Computed values

yttrium iron zinc carbide (Y2FeZnC) (P4/mmm), +3.6% uniaxial strain parallel to [110]; HSE12s; cell volume per atom: 18 Å³/atom
V-In compound V3In (P4/mmm); r2SCAN+rVV10; cell volume per atom: 15 Å³/atom
LaNaOSe (P4/nmm); SevenNet-l3i5 (machine-learned potential); cell volume per atom: 21 Å³/atom
In5Ga2P3Sb4 (R3m); Hartree-Fock; cell volume per atom: 30 Å³/atom